Simulation summary

Task: estimate the DD-PBE0 on HSE06 geometries result for a complex of oxygen-site carbon and oxygen-site carbon in ordered Hf0.5Zr0.5O2 [No. 7] (polar orthorhombic phase, Hf and Zr in alternate (001) planes, charge -1, spin 1/2, on the O site with 2 Hf and 2 Zr at a mean 2.19 Å and the O site with 2 Hf and 2 Zr at a mean 2.19 Å, about C1 symmetry, nucleus: Hf with 6 O at 2.04 to 2.28 Å and 1 C at 2.48 Å, 3.55 Å from the atom with the most spin, mean of 2 alike) (remark: hardly checked against measurements for such a metal; this charge is never the stable one; the orbital term is left out, and may be large; the isotropic part lacks core polarization).
Answer: isotropic hyperfine coupling constant of ¹⁷⁷Hf 78.4 MHz and ¹⁷⁷Hf anisotropic hyperfine parameter b (A∥ = a + 2b) 5.55 MHz

Q: What does r2SCAN on HSE06 geometries give for a complex of hafnium-site barium and oxygen-site nitrogen in monoclinic HfO2 (charge +2, spin 1/2, on the O site with 3 Hf at a mean 2.08 Å, about C1 symmetry, nucleus: Hf with 6 O at 2.00 to 2.22 Å, 3.26 Å from the atom with the most spin) (remark: the isotropic part lacks core polarization)?
A: The isotropic hyperfine coupling constant of ¹⁷⁷Hf is 5.77 MHz and the ¹⁷⁷Hf anisotropic hyperfine parameter b (A∥ = a + 2b) is 1.28 MHz.

Task: estimate the DD-PBE0 on HSE06 geometries result for hafnium-site vanadium in Hf1 O4 Si1 [No. 141] (charge 0, spin 1/2, about D2d symmetry, nucleus: Hf with 8 O at 2.11 to 2.27 Å, 3.58 Å from the atom with the most spin, mean of 4 alike) (remark: hardly checked against measurements for such a metal; the isotropic part lacks core polarization).
Answer: isotropic hyperfine coupling constant of ¹⁷⁷Hf 1.32 MHz and ¹⁷⁷Hf anisotropic hyperfine parameter b (A∥ = a + 2b) -0.16 MHz